LAK on r2SCAN geometries predicts that an In atom (neighbours O at 2.05, 2.08 and 2.11 Å; H at 2.17 Å; nearest metal Zn at 2.68 Å; 1.96 Å from the defect) with the most spin in its sphere at an O vacancy holding one H (charge 0; as H on metal; the missing O was bonded to 2 In, 1 Ga and 1 Zn; nearest metals Ga at 1.8 Å, In at 2.0 Å, In at 2.5 Å, Zn at 2.6 Å and In at 3.2 Å) in a-InGaZnO<sub>4</sub> (low density, 5.53 g/cc) (remark: not checked against measurements; a learned potential made the glass; the isotropic part lacks core polarization; this form is never the stable one in HSE06) has an a<sub>iso</sub>(¹¹⁵In) of 4390 MHz, an A<sub>min</sub>(¹¹⁵In) (hyperfine principal value of smallest magnitude) of 4281 MHz, a ¹¹⁵In hyperfine coupling tensor principal component (intermediate in magnitude) of 4287 MHz and a ¹¹⁵In hyperfine coupling tensor principal component (largest in magnitude) of 4602 MHz.
PBEsol ΔSCF on r2SCAN+rVV10 geometries gives an N atom (bonded to 3 Si) of intact adsorbed trisilylamine on bare (001) surface of monoclinic HfO<sub>2</sub> (at a coverage of 0.95/nm²) (remark: its lab check passed, but had no case like this; the surface is metastable, as it has a lower form; at best metastable, as a reacted form is lower; a bond of the surface opens) a N 1s core ionization energy (relative to the vacuum level of the surface with no adsorbate, calibrated using one experimental peak) of 403.43 eV.
harmonic transition-state theory on RPBE//rev-vdW-DF2 predicts that the reaction SiH3CH3* → SiH2CH3* + H* on Si-terminated MnP-type RhSi(011) (axes b < a < c) precovered with 10.1 F per nm² (1.58 nm² cell) (remark: the surface itself rearranges; the layer rearranges into a lower form than its reference; the layer has a lower arrangement that the search missed; counts from the reactant's rearranged layer; may include a further rebuilding of the surface; the barrier may be too low, as DFT didn't follow the whole path; the reactant is unbound in this method, so this means little) has a 200 °C forward rate constant, log10(k/s⁻¹) of 9.1, a 300 °C forward rate constant, log10(k/s⁻¹) of 9.6 and a 400 °C forward rate constant, log10(k/s⁻¹) of 10.0.
LAK ΔSCF on r2SCAN geometries predicts that an In atom (with a share of the trapped electrons; neighbours O at 2.13, 2.18, 2.26 and 2.29 Å; nearest metal In at 3.02 Å; 2.2 Å from the defect) at an O vacancy holding one H (charge -1; as H on metal; the missing O was bonded to 3 In and 1 Zn; nearest metals In at 2.2 Å, In at 2.2 Å, Zn at 2.3 Å, In at 2.3 Å and In at 3.1 Å) in non-crystalline In-Zn oxide of metal composition In:Zn = 1:2 (remark: not checked against measurements; a learned potential made the glass; it may ionize in a larger cell; metals trap two of the electrons, and in HSE06 such forms are almost never as stable as charge +1; without the cell's charged background, about 0.2 eV higher per unit of positive charge) has a core-electron binding energy shift ΔCEBE of In 3d from the In mean in the defect-free film of -0.74 eV.
ωB97X-D3(BJ) predicts that the product complex of the gas-phase ligand exchange PtF6 + Al(CH3)2Cl → PtClF5 + Al(CH3)2F (triplet) has a platinum–fluorine distance for the bond that the reaction cleaves of 3.83 angstrom, a Mayer bond order of the Pt–F bond broken in the reaction of 0.00, an aluminum–chlorine distance for the bond that the reaction cleaves of 3.75 angstrom, a Mayer bond order of the Al–Cl bond broken in the reaction of 0.00, a d(Pt–Cl) for the bond formed by the reaction of 2.20 angstrom and a Mayer bond order of the Pt–Cl bond formed in the reaction of 1.10.
harmonic transition-state theory on optB88-vdW//rev-vdW-DF2 gives the reaction AlH3(N(CH3)3)* → AlH2(N(CH3)3)* + H* on Mo(110) precovered with 2.3 (Cp) per nm² (1.75 nm² cell) (remark: the same calculation in rev-vdW-DF2 missed its lab check on clean surfaces' barriers; may be too fast, as any rise to the separated fragments isn't counted) a log10(s<sub>r</sub>) at 300 °C, with s<sub>r</sub> the reactive sticking coefficient without blocking by the layer of 0.0.
CCSD(T)//ωB97X-D3(BJ) predicts that the gas-phase dissociation CrO2H(OiPr) → Cr(O)H(OiPr) + O (remark: not checked against measurements; some of this molecule's thresholds have a large triples correction) has a 0 K bond dissociation energy of 5.25 eV.
transition-state theory on rev-vdW-DF2//r2SCAN+rVV10 gives the etch step *Ni + *I → NiI(g) (the Ni is an adatom, and takes I from the terrace) on Ni(111) with a terrace I density of 1.2 per nm² (0.83 nm² surface cell) (remark: not checked against measurements; the products lie above the transition state) a log10 of the rate constant for crossing the barrier (in s⁻¹) at 25 °C of 10.6, a log10 of the rate constant for crossing the barrier (in s⁻¹) at 250 °C of 11.4 and a log10 of the rate constant for crossing the barrier (in s⁻¹) at 600 °C of 11.8.
DLPNO-CCSD(T)/CBS//B3LYP-D4 plus ωB97M-V/SMD solvation predicts that the aqueous oxidation of the Si-Si bond of SiF<sub>3</sub>-SiH<sub>3</sub> (a silicon cluster model) by H<sub>2</sub>O<sub>2</sub> with F⁻ (3 more explicit waters, c(etchant) = 1 mol/L, etchant preassembled, oxidation in multiple steps) (remark: this method missed its lab check) has a ΔG<sub>RC</sub> relative to isolated reactants (T = 25 °C) of 28.4 kJ/mol, a ΔG of the first intermediate (adduct) vs. separated reactants at 25 °C of -28.0 kJ/mol, a ΔG(IM2) relative to isolated reactants (adduct, T = 25 °C) of 32.0 kJ/mol, a ΔG<sub>TS3</sub> (relative to separated reactants, Si-O formation, Si-Si cleavage, O-O cleavage, H transfer, T = 25 °C) of 40.0 kJ/mol and a product-complex free energy at 25 °C, referenced to the free reactants of -580.0 kJ/mol.
DD-PBE0 on r2SCAN geometries gives an extra Ca atom in amorphous TiO2 (charge +2, Fermi level at mid-gap, mean over cells' lowest sites) (remark: not checked against measurements; a learned potential made the glass) an E<sub>sol</sub> (ref. free Ca atom) of -8.39 eV.
HSE predicts that Hf on Si's site next to Si on N's site in beta-Si3N4 in P63/m (charge -2, spin 1/2, on the N site with 3 Si at a mean 1.74 Å, about C1 symmetry, nucleus: N with 3 Si at 1.70 to 1.83 Å, 2.73 Å from the atom with the most spin) has a ¹⁴N principal hyperfine coupling constant (smallest in magnitude) of 1.07 MHz, a ¹⁴N HFC principal value A<sub>ii</sub> (second largest in magnitude) of 1.23 MHz, an A(¹⁴N) principal value (largest in magnitude) of 5.41 MHz and a core spin-polarisation contribution to the ¹⁴N Fermi contact term of -1.21 MHz.
r²SCAN predicts that an O atom (bonded to 2 Ga and 1 Zn at 1.85 to 1.96 Å) in amorphous Ga-Zn oxide (Ga:Zn = 1:1) (defect-free, quenched sample 8) (remark: such values missed their lab check; a learned potential made the glass) has a ¹⁷O C_Q of 5.12 MHz and an electric-field-gradient (EFG) asymmetry η of 0.22.
r2SCAN on HSE06 geometries predicts that the Mg<sub>Al</sub>–F<sub>O</sub> complex in theta-Al<sub>2</sub>O<sub>3</sub> (charge +1, spin 1/2, on the O site with 3 Al at a mean 1.83 Å and the Al site with 6 O at a mean 1.93 Å, about C1 symmetry, nucleus: O with 2 Al at 1.73 Å and 1 Mg at 1.93 Å, 2.82 Å from the atom with the most spin) (remark: HSE06, which gave the structure, may spread the hole too far; in a test radical the isotropic part was over 25% off the all-electron value) has a ¹⁷O Fermi contact term of -6.52 MHz and an A<sub>dip</sub>(¹⁷O) (A∥ = A<sub>iso</sub> + 2A_dip) of -7.88 MHz.
RPBE predicts that diffusive transport of magnesium in the bulk of aluminum (remark: the same calculation in r2SCAN missed its lab check) has a relative stability of substitutional Mg (energy above the lowest-energy Mg state there) of 0.00 eV and an energy of the Mg–vacancy pair on the Al lattice sites above the Mg ground-state configuration there of 0.63 eV.
r²SCAN predicts that bulk AlP (F-43m) in which 3.12% of the aluminum sites are occupied by silicon (impurity density 7.6×10²⁰ cm⁻³) (non-SOC calculation, ordered array of neutral impurities, host at its undoped r2SCAN lattice constants) (remark: not checked against measurements) has a band velocity renormalization v/v<sub>undoped</sub> at the Fermi surface (corrected for Brillouin-zone folding) of 0.95, an unfolded spectral weight at the Fermi wave vector k<sub>F</sub> of 92 %, a Si contribution to the band at the Fermi level of 6.1 % and a wavefunction weight of the undoped band on the replaced atom at k<sub>F</sub> of 1.6 %.
r²SCAN gives a Zn atom (with a share of the trapped electrons; neighbours O at 1.87 Å; nearest metal Zn at 2.45 Å; 3.75 Å from the defect) at an O vacancy holding one H (charge -1; as H on metal; the missing O was bonded to 2 Ga and 1 Zn; nearest metals Ga at 1.6 Å, Zn at 2.0 Å, Ga at 2.9 Å, Zn at 3.0 Å and Zn at 3.3 Å) in non-crystalline Ga-Zn oxide of metal composition Ga:Zn = 1:5 (remark: such values missed their lab check; a learned potential made the glass; metals trap two of the electrons, and in HSE06 such forms are almost never as stable as charge +1) a ⁶⁷Zn quadrupole coupling constant (C_Q) of -50.8 MHz and an electric-field-gradient (EFG) asymmetry η of 0.10.